Computed values

crystal & method & remark & result \\
\hline
a-Si$_{0.7}$Sr$_{0.3}$O$_{1.7}$ & hybrid DFT (HSE06) & a learned potential made the glass & calculated gap with tail states 5.10 eV \\
amorphous silicon aluminum calcium oxynitride (Al/(Si+Al+Ca) = 0.37, Ca/(Si+Al+Ca) = 0.2, N/(N+O) = 0.37) & r2SCAN+rVV10 & a learned potential made the glass & density 2.900 g/cm³; Young's modulus 132 GPa; mean coordination of the cations 4.54; mean bond length 1.947 Å; formation energy -2.42 eV/atom \\
a-Zr$_{0.54}$Hf$_{0.46}$O$_x$ & DFT (r2SCAN) & a learned potential made the glass & static dielectric constant 19.6 \\
amorphous La50Ti50 oxide & DFT (r2SCAN) & a learned potential made the glass & static dielectric constant 23.9 \\
Co$_{0.61}$Fe$_{0.11}$Si$_{0.13}$P$_{0.15}$ metallic glass & DFT (r2SCAN) & a learned potential made the glass & density 7.565 g/cm³; mean coordination 11.9; mean bond length 2.494 Å; formation energy -0.180 eV/atom \\
amorphous Ta71Zn29 oxide & DFT (r2SCAN) & a learned potential made the glass & static dielectric constant 18.5 \\
amorphous aluminum hafnium oxynitride (Hf/(Al+Hf) = 0.46, N/(N+O) = 0.25) & r2SCAN+rVV10 & a learned potential made the glass & density 6.688 g/cm³; Young's modulus 161 GPa; mean coordination of the cations 5.15; mean bond length 1.985 Å; formation energy -2.92 eV/atom \\
a-As$_{0.07}$Sb$_{0.38}$S$_{0.55}$ & r2SCAN+rVV10 & a learned potential made the glass & density 4.150 g/cm³; Young's modulus 19.1 GPa; mean coordination 2.52; mean bond length 2.502 Å; formation energy -0.172 eV/atom \\
a-Ta$_{0.7}$Ti$_{0.3}$O$_{2.35}$ & r2SCAN+rVV10 & a learned potential made the glass & density 6.697 g/cm³; Young's modulus 94.3 GPa; mean coordination of the cations 5.68; mean bond length 1.956 Å; formation energy -3.09 eV/atom \\
Mo$_{0.52}$Ta$_{0.26}$Si$_{0.22}$ metallic glass & DFT (r2SCAN) & a learned potential made the glass & density 10.75 g/cm³; mean coordination 12.5; mean bond length 2.854 Å; formation energy -0.0576 eV/atom \\
a-Y$_{0.7}$Ti$_{0.3}$O$_{1.65}$ & DFT (r2SCAN) & a learned potential made the glass & static dielectric constant 20.5 \\
amorphous silicon boron oxynitride (B/(Si+B) = 0.34, N/(N+O) = 0.39) & DFT (r2SCAN) & a learned potential made the glass & static dielectric constant 4.92 \\
a-Si$_{0.4}$Al$_{0.31}$Hf$_{0.29}$O$_{1.845}$ & r2SCAN+rVV10 & a learned potential made the glass & density 4.585 g/cm³; Young's modulus 100 GPa; mean coordination of the cations 4.74; mean bond length 1.853 Å; formation energy -3.22 eV/atom \\
a-Si$_{0.35}$Zr$_{0.15}$Te$_{0.5}$O$_2$ & DFT (r2SCAN) & a learned potential made the glass & static dielectric constant 13.3 \\
amorphous As24Se76 & r2SCAN with HSE06's shift & a learned potential made the glass & refractive index at 1550 nm 2.761 \\
a-In$_{0.67}$Hf$_{0.21}$Zn$_{0.12}$O$_{1.545}$ & r2SCAN with HSE06's shift & a learned potential made the glass & refractive index at 633 nm 2.091 \\